{"compound": "AlB2-type CrB2", "space_group": "P6/mmm", "method": "BLYP+SOC", "magnetization M [Bohr magnetons per atom]": 0.27}
{"compound": "orthorhombic Cu2GeSe3", "space_group": "Imm2", "system": "Mo substituting for Cu, 25% Mo", "method": "DFT-r2SCAN", "unit cell dimension a [Å]": 3.973, "b [Å]": 12.16, "c-axis length [Å]": 5.754, "avg. dopant–NN distance (4 neighbors) [Å]": 2.389, "relative variation of the volume per atom [%]": 7.366}
{"compound": "RbKBrI", "space_group": "P4/mmm", "system": "neutral rubidium-site vacancy, 32-atom host supercell", "method": "DFT-r2SCAN", "remark": "doubtful: the moment doesn't fit the electron count, so bands are partly filled on this k-mesh", "net μ_spin per cell [μB]": 0.762, "maximum local spin moment [μB]": 0.100}
{"compound": "Mn₇CrCo₄Ge₄", "space_group": "P4̄3m", "method": "MS-PBEl", "remark": "doubtful", "calculated band gap Eg [eV]": 0.00}
{"compound": "MoVS₄", "system": "neutral vanadium-on-molybdenum antisite defect in a sheet, 36-atom host supercell", "method": "N12", "vacuum work function [eV]": 5.88}
{"compound": "1T-TiS2", "space_group": "P-3m1", "system": "Sb substituting for S, 1 in 18", "method": "DFT (LDA)", "calculated highest occupied to lowest unoccupied eigenvalue gap [eV]": 0.000}
{"compound": "CaPt₄Al₆", "space_group": "P6̄m2", "system": "neutral aluminum-on-calcium antisite defect, 66-atom supercell, elemental reference states", "method": "PET-OMat-S (machine-learned potential)", "energy of formation [eV]": 2.47}
{"compound": "GaAl₄P₄As", "space_group": "Cm", "system": "(0 1 0)-oriented surface, 3.9-Å-thick slab", "method": "WC", "valence band maximum below the vacuum level [eV]": 5.73}
{"compound": "RbKMg₂H₆", "space_group": "P4/mmm", "system": "neutral hydrogen-site vacancy (site 2 of 3), 40-atom host supercell", "method": "DFT-r2SCAN", "calculated largest eigenvalue gap in the neighborhood of the Fermi level [eV]": 2.009, "calculated highest occupied to lowest unoccupied eigenvalue gap [eV]": 0.838}
{"compound": "Na4UO5", "space_group": "I4/m", "system": "(001) surface, 9.2 Å film", "method": "DFT-PBEsol", "CBM depth below vacuum [eV]": 2.15}
{"compound": "Ba3Pb5O8", "space_group": "I4mm", "method": "r2SCAN+D3(BJ)", "mean atomic volume [A^3/atom]": 19.6}
{"compound": "Cs₂Rb₂Cd₄Sb₃As", "space_group": "I4mm", "method": "MACE-MPA-0 (machine-learned potential)", "mean atomic volume [A^3/atom]": 36.3}
{"compound": "TaNbSi", "space_group": "Fmmm", "system": "molybdenum dopant on a tantalum site, on 1 of 12 sublattice sites", "method": "DFT-PBEsol", "substitution energy E_sub [eV]": 0.40}
{"compound": "Ir₃Zn₇", "space_group": "C2/m", "system": "(1 0 0)-oriented surface, 13.3-Å-thick slab", "method": "DFT (LDA)", "remark": "doubtful: it includes the strain energy of another functional's geometry", "specific surface energy [J/m2]": 2.72}
{"compound": "SrHf₂N₃", "space_group": "C2/m", "system": "phosphorus dopant on a nitrogen site (4-fold site), on 1 of 15 sublattice sites", "method": "DFT-HSE06", "remark": "doubtful: it includes the strain energy of another functional's geometry", "substitution energy E_sub [eV]": 2.52}
{"compound": "HfNi₆Zn", "space_group": "P6̄m2", "method": "DFT-PBEsol", "calculated band gap Eg [eV]": 0.00}